First-principles data

r2SCAN predicts that Sn in No. 141 (β-Sn-type lattice sheared on (010) toward [100], with every other stress component relaxed) has a deformation energy (15.8% strain in shear) of 54.5 meV atom⁻¹, a deformation energy (16.2% strain in shear) of 57.4 meV atom⁻¹, a deformation energy (16.6% strain in shear) of 59.6 meV atom⁻¹ and a deformation energy (17.5% strain in shear) of 64.0 meV atom⁻¹.